{"compound": "HNMe2 adsorbed on α-quartz SiO2(0001) with 9.7 geminal silanols per nm²", "system": "coverage 0.70 per nm², intact", "method": "r2SCAN+rVV10", "shortest bond length between an N atom of the adsorbate and an H atom of the surface [Å]": 1.18, "shortest H-bond distance r(H···O), adsorbate N-H donor [Å]": 1.31, "largest change in C–N bond distance upon adsorption [Å]": 0.019, "largest change in N–H bond distance upon adsorption [Å]": 0.015, "largest change in C–H bond distance upon adsorption [Å]": -0.012}
{"compound": "H_i in a-In-Ga-Zn-O (In:Ga:Zn = 1:4:1)", "system": "174-atom sample no. 3, Fermi level at the conduction band minimum, against ½H2", "method": "r2SCAN", "remark": "a learned potential made the glass; not checked against measurements", "E_form (q = +1, most stable site) [eV]": -0.67, "formation energy of the charge -1 defect at its most stable site, with only hydrides counted in the -1 state [eV]": 0.28}
{"compound": "the gas-phase protolysis Co(CH2CHCH2)(CO)3 + HCOOH → Co(HCOO)(CO)3 + CH3CHCH2", "method": "r2SCAN-D4//ωB97X-D3(BJ)", "remark": "the same calculation in ωB97M-V missed its lab check on activation energies", "activation enthalpy at 298 K relative to the separated reactants on the singlet surface [kJ/mol]": 106.6}
{"compound": "bare Ru(0001) surface", "system": "RuO4 adsorbed on a full inhibitor layer of trichloro(propyl)silane (bound by Si(nPr)Cl3 → SiC3H7Cl* + 2 Cl*; 1.3 per nm²), less one molecule per cell,, 1.57 nm² cell", "method": "transition-state theory on optB88-vdW//r2SCAN+rVV10", "remark": "not checked against measurements; with estimated vibrations", "Arrhenius activation energy of molecular desorption at 250 °C [eV]": 4.22, "log10 of the molecular desorption rate constant in s⁻¹ at 150 °C": -32.6, "log10 of the molecular desorption rate constant in s⁻¹ at 250 °C": -22.9, "log10 of the molecular desorption rate constant in s⁻¹ at 350 °C": -16.4}
{"compound": "a free-standing (10-10) film of 9 cation layers cut from α (corundum, R-3c) Al2O3", "system": "indexed on a 4.8 × 4.8 × 13.0 Å cell, bare", "method": "r2SCAN+rVV10", "remark": "not checked against measurements; the k-mesh can miss a band edge", "IP (average of both sides) [eV]": 7.22, "electron affinity referenced to the mean vacuum level of the two surfaces [eV]": 2.68, "theoretical E_g (counting any surface states) [eV]": 4.55}
{"compound": "otherwise Cl-covered Si(001)-2×1", "system": "reaction Si4H10(g) → Si2H5* + Si2H5* (dissociative adsorption) at the two atoms of one dimer (bare Si and bare Si), 2.36 nm² cell", "method": "r2SCAN+rVV10", "d(Si–Si) in the product, shorter of two new bonds [Å]": 2.35, "final-state Si–Si bond length for the longer of the two newly formed bonds [Å]": 2.37}
{"compound": "CH2C(O)CHC(CH2)O/ScSi(010) (Sc/Si-terminated, axis convention c < a < b)", "method": "rev-vdW-DF2", "closest C(ads)–Sc(surf) contact [Å]": 2.47, "closest O(ads)–Sc(surf) contact [Å]": 2.00, "longest intra-adsorbate C-C bond length [Å]": 1.45, "internal C-O bond length of the adsorbate [Å]": 1.33}
{"compound": "amorphous indium gallium zinc oxide with an atomic ratio of In:Ga:Zn = 4:2:3", "system": "Ga atom (bonded to 5 O at 1.83 to 2.06 Å), defect-free, quenched sample 3", "method": "LAK on r2SCAN geometries", "remark": "such values missed their lab check; a learned potential made the glass", "C_Q(⁷¹Ga) [MHz]": -18.6}
{"compound": "slab model of the orthorhombic Pca21 HfO2 (010) surface (free-standing, 6 cation layers)", "system": "polar axis c, with 2 NH3 taken up on each face per 26 Å² cell", "method": "r2SCAN on r2SCAN+rVV10 geometries", "remark": "not checked against measurements", "specific surface energy (mean of both faces, relative to the crystal and free NH3 at 0 K) [J m⁻²]": 0.70, "E − E_ref (ref.: bulk monoclinic P21/c with isolated NH3 at 0 K) [meV per cation]": 252.4, "bulk energy difference ΔE, parent phase minus monoclinic (P21/c) phase [meV per cation]": 61.7, "integral adsorption energy per NH3, starting from the uncovered film (negative for exothermic uptake) [eV]": -1.137}
{"compound": "pristine Mo(110)", "system": "Cl atom (bonded to 3 Mo of the surface; one of 2 alike) of the adsorbed product of the step MoCl4* → MoCl3* + Cl* (earlier: MoCl5 dissociates at its bond to Cl), coverage 0.89 per nm²", "method": "PBEsol ΔSCF on r2SCAN+rVV10 geometries", "remark": "its lab check passed, but had no case like this; the product may have lower forms", "Cl 2p3/2 BE (vs. E_F, one-point calibration to experiment) [eV]": 199.37}
{"compound": "the reaction CHCH(CH)O* + O* → CHCH(C)O* + OH* on Ir(211)", "method": "harmonic transition-state theory on rev-vdW-DF2", "remark": "this method missed its lab check on barriers", "log10(k_f/s⁻¹) at 200 °C, per site at unit coverages": -3.2, "log10(k_f/s⁻¹) at 300 °C, per site at unit coverages": -0.4, "log10(k_f/s⁻¹) at 400 °C, per site at unit coverages": 1.6, "log10(k_rev/s⁻¹) at 300 °C, per site at unit coverages": 1.2}
{"compound": "PdIn", "space_group": "Pm-3m", "method": "RPBE", "remark": "not checked against measurements", "electron-phonon coupling constant λ": 0.787, "transport EPC constant λ_tr": 0.888, "Allen-Dynes logarithmic average phonon frequency [meV]": 7.15}
{"compound": "polar orthorhombic Pca2₁ Hf0.5Zr0.5O2 with Gd on an Hf site paired with a vacant O site at the 180° domain wall on (010)", "system": "with the tetragonal pattern reversed and the polar layers in register, which is locally Pbca, cations ordered in planes that alternate along c, charge +1, defect at (0, 0, 0) and (0.25, -0.25, -0.25) of the non-polar parent's cell, 3-fold O site, one defect per 53 Å² of wall, wall moving with oxygen crossing the cation plane", "method": "LDA on r2SCAN+rVV10 geometries", "remark": "not checked against measurements; the defect partly reverses its neighbours; the defect changes its form as the wall passes; a layer can be half reversed, so the wall's places are only nominal; the defect's form is only metastable; a well on the path isn't counted; uncorrected for its images' field, which can attract the wall", "activation energy for the domain wall to step through the defect (easier direction) [eV]": 0.947, "domain-wall step barrier through the defect, harder direction [eV]": 1.252, "largest overall uphill energy for the domain wall to get past the defect, easier of the two directions [eV]": 1.313, "E_a for domain-wall motion past the defect (overall, hard direction) [eV]": 1.585}
{"compound": "cubic In2O3", "system": "H–vacancy complex (H_i–V_O), net spin 0 μB at charge +3 and 1 μB at charge +2", "method": "DD-r2SCAN", "remark": "one charge is never the lowest (negative U); the pair isn't bound at some charges; such values missed their lab check", "structural relaxation energy of the q = +3 state from the atomic positions of the q = +2 state [eV]": 0.72, "Huang–Rhys S of the final charge state +3 after a vertical transition at the geometry of charge state +2": 23, "accepting-mode phonon energy ħΩ for charge state +3, along the +3/+2 configuration coordinate [meV]": 25, "accepting-mode phonon energy ħΩ for charge state +2, along the +3/+2 configuration coordinate [meV]": 20}
{"compound": "antiparallel bilayer SnS2 with AbC AcB stacking", "system": "at -4% biaxial strain, sites lettered from the bottom, anions in capitals", "method": "rev-vdW-DF2", "remark": "not checked against measurements", "theoretical E_g [eV]": 1.20}
{"compound": "Sr + Pd system (two neutral atoms in free space)", "system": "lowest electronic state found", "method": "scalar-relativistic r2SCAN", "ΔE from the lowest to the next-lowest electronic configuration found at R = 0.3 Å [eV]": 0.51, "ΔE from the lowest to the next-lowest electronic configuration found at R = 0.35 Å [eV]": 0.10, "ΔE from the lowest to the next-lowest electronic configuration found at R = 0.45 Å [eV]": 0.02, "ΔE from the lowest to the next-lowest electronic configuration found at R = 0.5 Å [eV]": 0.05, "ΔE from the lowest to the next-lowest electronic configuration found at R = 0.6 Å [eV]": 0.35, "ΔE from the lowest to the next-lowest electronic configuration found at R = 0.7 Å [eV]": 0.23}
{"compound": "aqueous Ge–H oxidation of germanium, modeled as a GeH2(GeH3)-H cluster, with peracetic acid as the oxidant", "system": "3 further explicit waters, etchant at 1 mol/L, one-step oxidation", "method": "ωB97M-V/SMD//B3LYP-D4", "remark": "this method missed its lab check; the change with temperature is unreliable; B3LYP-D4 and ωB97M-V disagree, so the saddle may be misplaced; probably too high, as this functional overestimates saddles with a long O-O bond; ωB97M-V's barriers for Ge and SiGe are far above those from measured etch rates", "ΔG‡ at 80 °C (maximum rise in G from the reactants or any prior minimum) [kJ/mol]": 138.8, "log10(k_Eyring/s⁻¹) per bond at 80 °C with 1 mol/L etchant": -7.7}
{"compound": "SiH3N(CH3)2 adsorbed on Co/Si-terminated CoSi(100) precovered with 1.3 iPr-amd per nm²", "system": "1.56 nm² cell, iPr-amd: N,N'-diisopropylacetamidinate", "method": "r2SCAN+rVV10//rev-vdW-DF2", "remark": "the same calculation in rev-vdW-DF2 missed its lab check on clean surfaces; it may split as it lands; an adsorbed state may be short-lived; the slab's lower magnetic state isn't used; the clean surface's cell may differ in width", "coverage-induced change in adsorption energy from the clean surface (positive if weaker) [eV]": 0.91}
{"compound": "beta-Mo8O23", "method": "RPBE//rev-vdW-DF2", "remark": "not checked against measurements; its phonons are doubtful", "G_f at 200 °C vs. solid Mo and O2 gas at 1 bar (harmonic) [eV/atom]": -1.496, "G_f at 300 °C vs. solid Mo and O2 gas at 1 bar (harmonic) [eV/atom]": -1.430, "G_f at 400 °C vs. solid Mo and O2 gas at 1 bar (harmonic) [eV/atom]": -1.366}
{"compound": "antipolar orthorhombic (Pbca) HfO2 with Zr on 50% of the cation sites, with the dopants filling adjacent cation planes in turn, normal to the polar phase's c axis", "system": "stress-free, Hf16Zr16O64 cell", "method": "r2SCAN+rVV10", "volume per cation [Å³]": 33.25}
{"compound": "the reaction CCC* → C2* + C* on Si-terminated NiSi2(111)", "method": "RPBE//rev-vdW-DF2", "remark": "the surface itself rearranges", "transition-state energy relative to the adsorbed reactant [eV]": 1.92}
{"compound": "N2 adsorbed on RhAl(110) exposing both Al and Rh atoms", "method": "detailed balance with unit sticking on rev-vdW-DF2", "remark": "this method missed its lab check on binding energies", "log10(k_d/s⁻¹) for desorption at 200 °C": 9.9, "log10(k_d/s⁻¹) for desorption at 300 °C": 10.8, "log10(k_d/s⁻¹) for desorption at 400 °C": 11.4}
{"compound": "3R-MoS2", "space_group": "R3m", "system": "interstitial Fe", "method": "r2SCAN+rVV10 with HSE06 band edges", "remark": "a lower state may be missing; less sure for a partly filled d or f shell; a charge may not be stable", "(-1/-2) charge transition level above the VBM [eV]": 1.33, "(-1/-2) charge transition level below the CBM [eV]": 0.09}
{"compound": "rhombohedral SrCu2Ga intermetallic", "space_group": "R-3m", "system": "r2SCAN structure", "method": "LAK + Boltzmann transport with a constant mean free path", "remark": "not checked against measurements", "transverse ordinary magnetoresistance Δρ/ρ_0 (three-axis mean, B × mean free path = 100 T·nm) [%]": 1.3, "transverse ordinary magnetoresistance Δρ/ρ_0 (three-axis mean, B × mean free path = 1000 T·nm) [%]": 34, "orbital contribution to the longitudinal magnetoresistance at Bλ = 100 T nm, averaged over x, y and z [%]": 0.93, "orbital contribution to the longitudinal magnetoresistance at Bλ = 1000 T nm, averaged over x, y and z [%]": 17}
{"compound": "β-Si3N4", "space_group": "P63/m", "system": "antisite Si on the N sublattice, on the N site with 3 Si neighbours at a mean 1.74 Å, net spin 1 μB at charge 0 and 0 μB at charge -1, in a metastable form at charge 0", "method": "r2SCAN + one-dimensional multiphonon theory with HSE06 coupling", "remark": "one charge is never the lowest (negative U); such values missed their lab check badly, and real capture can be far faster", "direct nonradiative multiphonon electron capture cross section at T = 300 K, initial charge state 0 [cm²]": 6.6e-23}
{"compound": "the aqueous conversion of [As(C4H3O6)(OH)3]⁻ (octahedral, singlet, ligand bound by 2 alcohol O and 1 carboxyl O, protonated at carboxyl O) to [As(C4H4O6)(OH)4]⁻ (octahedral, singlet, ligand bound by 2 alcohol O, protonated at carboxyl O ×2)", "system": "balanced by liquid water; ligand, in any protonation state: L-tartrate", "method": "LC-ωPBE-D3(BJ)/SMD//B3LYP-D4 with no outer waters", "remark": "not checked against measurements", "standard Gibbs energy change at 25 °C [kJ/mol]": 17.5}
{"compound": "interstitial H in amorphous Ga-Zn-O with an Ga/Zn atomic ratio of 1/1", "system": "162-atom sample no. 5", "method": "HSE06 (relaxed in HSE06)", "remark": "a learned potential made the glass; the activation energy is too high, to judge by measurements", "long-range migration enthalpy E_m from the ground-state site, q = +1 [eV]": 1.20}
{"compound": "gas-phase dissociative electron attachment e⁻ + AlH2(SMe) → AlH2 + SMe⁻", "method": "CCSD(T)//ωB97X-D3(BJ)", "remark": "not checked against measurements", "thermochemical onset at 0 K [eV]": 2.10}
{"compound": "the gas-phase dissociation TeOF2⁻ → TeOF + F⁻", "method": "ωB97M-V//ωB97X-D3(BJ)", "remark": "not checked against measurements", "dissociation energy (T = 0 K) [eV]": 2.83}
{"compound": "Al-doped monoclinic HfO2 (P21/c) with Al on 12.5% of cation sites and charge-compensating vacancies on 3.12% of O sites", "system": "stress-free, one quasi-random Hf28Al4O62 cell", "method": "LDA", "remark": "not checked against measurements", "min(a_pc, b_pc, c_pc) [Å]": 4.981, "intermediate edge length of the pseudocubic cell [Å]": 5.103, "longest pseudocubic lattice constant [Å]": 5.159}
{"compound": "metal-to-metal interface of fcc Al(111) with an interfacial C dose of 8 × 10¹⁴ at/cm²", "system": "listed from the bottom up, close-packed rows parallel, the two leads aligned", "method": "PBEsol + Landauer transport", "remark": "the same calculation in r2SCAN missed its lab check on sharp joins of pure metals; an idealized interface", "AR [fΩ m²]": 0.553, "⟨R⟩, average electron reflection probability [%]": 44.9, "Landauer conductance per unit area [×10¹⁵ S/m²]": 0.8124}
{"compound": "Al + Sb system (two neutral atoms in free space)", "system": "lowest electronic state found, the interaction energy over the bare nuclei's repulsion", "method": "scalar-relativistic r2SCAN", "remark": "not checked against measurements", "screening function φ(0.6 Å)": 0.0462, "screening function φ(0.7 Å)": 0.0334, "screening function φ(0.8 Å)": 0.0235, "screening function φ(0.9 Å)": 0.0163, "screening function φ(1 Å)": 0.0114, "screening function φ(1.1 Å)": 0.00820}